DFT results

Task: estimate the DFT-r2SCAN result for PtAl2 (Fm-3m) (fluorite-type structure, under a constant hydrostatic pressure of 8 GPa, in tension along [111], other stresses relaxed, stress and strain counted from the hydrostatic state) (remark: past the first instability in r2SCAN).
Answer: shortest Pt-Al distance (among the unstrained crystal's neighbours, at the highest stress) 2.5 Å, longest Pt-Al distance (among the unstrained crystal's neighbours, at the highest stress) 3.15 Å, shortest Al-Al distance (among the unstrained crystal's neighbours, at the highest stress) 2.83 Å and longest Al-Al distance (among the unstrained crystal's neighbours, at the highest stress) 3.35 Å